Calculated properties

[BLYP] MnAl (Pm-3m): DOS near E_F (about ±0.2 eV) = 0.999 states/eV per atom, average band velocity magnitude at E_F = 2.721 10⁵ m/s, spin polarization P close to the Fermi level = -82.33 %, largest single-site spin moment (m_max) = 1.770 μ_B [measured: MnAl (τ, P4/mmm): ordered moment = 1.94 μB (for Mn)]
[PBE] Sc2CoMoO6 (C2/m) (remark: doubtful): DOS near E_F (about ±0.2 eV) = 0.428 states/eV per atom, spin polarization P close to the Fermi level = -99.79 %, largest single-site spin moment (m_max) = 2.171 μ_B
[r2SCAN+rVV10] Al2B2N3As (P3m1): DOS near E_F (about ±0.2 eV) = 0.075 states/eV per atom
[PBE+SOC] HfPtSi2 (Pmmm, orthorhombic), on the lattice of TiPtSi2: DOS near E_F (about ±0.2 eV) = 0.436 states/eV per atom, average band velocity magnitude at E_F = 5.647 10⁵ m/s
[PBEsol] C4Si3Ta (Pm, monoclinic), on the lattice of GeSi3C4: DOS near E_F (about ±0.2 eV) = 0.330 states/eV per atom
[PBE] CSiTaW (R3m, rhombohedral), +1% biaxial strain in the (0001) plane: DOS near E_F (about ±0.2 eV) = 0.727 states/eV per atom, average band velocity magnitude at E_F = 4.112 10⁵ m/s, elastic strain energy = 1.789 meV/atom, average in-plane stress (tensile positive) = 2.219 GPa
[PBEsol+SOC] MoNbSSeTe2 (P3m1, trigonal): DOS near E_F (about ±0.2 eV) = 0.609 states/eV per atom
[PBEsol] CoPd (Cmmm, orthorhombic), -1% uniaxial strain along [001]: DOS near E_F (about ±0.2 eV) = 0.990 states/eV per atom, spin polarization P close to the Fermi level = -73.01 %, largest single-site spin moment (m_max) = 1.883 μ_B, elastic strain energy = 0.542 meV/atom, uniaxial stress (tension positive) = -1.358 GPa [measured: unstrained CoPd (phase not stated): ordered moment = 1.97 μB (for Co, neutron diffraction)]
[TPSS] AsBa3Bi (P63/mmc, hexagonal) (remark: doubtful): DOS near E_F (about ±0.2 eV) = 0.041 states/eV per atom
[LDA] Ba2AlTaSe6 (P4/mmm), at 2 GPa: DOS near E_F (about ±0.2 eV) = 0.234 states/eV per atom
[revPBE] CrMo3N4 (P2/m, monoclinic), +1% biaxial strain in the (001) plane (remark: doubtful): DOS near E_F (about ±0.2 eV) = 0.530 states/eV per atom
[r2SCAN] FeNi3 (Fm-3m, cubic) (remark: doubtful): DOS near E_F (about ±0.2 eV) = 0.904 states/eV per atom, spin polarization P close to the Fermi level = -66.61 %